{"formula": "(001) diamond-cubic germanium surface", "sg": "Fd-3m, cubic", "case": "4.3 Å film, hydrogen-capped", "xc": "r²SCAN", "slab thickness between the outermost non-H nuclei [Å]": 2.745, "minimum pair distance r_min (H atoms omitted) [Å]": 2.431}
{"formula": "(110) zincblende Si0.5Ge0.5 surface", "sg": "F-43m, cubic", "case": "5.9 Å film, hydrogen-capped", "xc": "GGA-PBE", "slab thickness between the outermost non-H nuclei [Å]": 3.903, "minimum pair distance r_min (H atoms omitted) [Å]": 2.410}